DFT results

| crystal | space group | system | functional | result |
|---|---|---|---|---|
| rhombohedral Li<sub>2</sub>HfCl<sub>6</sub> (lithium hexachlorohafnate) | R-3 | - | SevenNet-l3i5+D3(BJ) (machine-learned potential) | lowest ω<sub>opt</sub>(Γ) (< 0 if imaginary) 77.46 cm^-1 |
| orthorhombic In<sub>2</sub>Te | Cmcm | -2% (100) biaxial strain | PBEsol | lowest ω<sub>opt</sub>(Γ) (< 0 if imaginary) 21.16 cm^-1 |
| trigonal SrPbCu<sub>2</sub>O<sub>2</sub>S<sub>2</sub> | P3m1 | - | rVV10 | lowest ω<sub>opt</sub>(Γ) (< 0 if imaginary) 39.80 cm^-1 |
| rhombohedral Cd<sub>2</sub>Zn<sub>5</sub>Te<sub>7</sub> | R3m | - | MACE-MPA-0 (machine-learned potential) | lowest ω<sub>opt</sub>(Γ) (< 0 if imaginary) 17.75 cm^-1 |
| rhombohedral AuAlSe<sub>2</sub> | R-3m | - | r2SCAN | lowest ω<sub>opt</sub>(Γ) (< 0 if imaginary) 65.44 cm^-1; mean electronic dielectric constant ε<sub>∞</sub> 7.586; mean long-wavelength refractive index 2.754; extraordinary minus ordinary refractive index 0.501 |
| N2S3O2 | C2/c | at 6 GPa | HSE06+D3(BJ) | lowest ω<sub>opt</sub>(Γ) (< 0 if imaginary) 58.40 cm^-1 |
| FeSi-type cobalt monosilicide | - | under uniaxial strain of -2.4% in the [110] direction | PET-OMat-S (machine-learned potential) | lowest ω<sub>opt</sub>(Γ) (< 0 if imaginary) 184.9 cm^-1 |
| cubic CrTiCoSi | F-43m | same cell size and shape as CrMnCoSi | SevenNet-0 (machine-learned potential) | lowest ω<sub>opt</sub>(Γ) (< 0 if imaginary) 147.5 cm^-1 |
| monoclinic As<sub>2</sub>Se<sub>3</sub> (arsenic(III) selenide) | C2/m | under uniaxial strain of -0.5% in the [010] direction | rVV10 | lowest ω<sub>opt</sub>(Γ) (< 0 if imaginary) 45.00 cm^-1 |
| Na2PbI4 | Cmmm | +2.4% biaxial strain in the (001) plane | r2SCAN | lowest ω<sub>opt</sub>(Γ) (< 0 if imaginary) 33.65 cm^-1; mean electronic dielectric constant ε<sub>∞</sub> 3.848; mean long-wavelength refractive index 1.962 |
| Pt2Si | I4/mmm | +2.4% biaxial strain in the (100) plane, other dimensions held | HSE06 | lowest ω<sub>opt</sub>(Γ) (< 0 if imaginary) 121.0 cm^-1 |
| monoclinic SiO<sub>2</sub> (silicon dioxide) | C2 | - | N12 | lowest ω<sub>opt</sub>(Γ) (< 0 if imaginary) -25.46 cm^-1 |